First-principles data

formula, system, functional, "bond length H-As (at the defect, 64-site cell, one k-point) [Å]"
CuAu-type In₀.₅Ga₀.₅As, "hydrogen interstitial defect, In and Ga in alternate (001) planes (the real alloy is mostly random), charge +1, Cs symmetry", PBEsol at r²SCAN's lattice, 1.562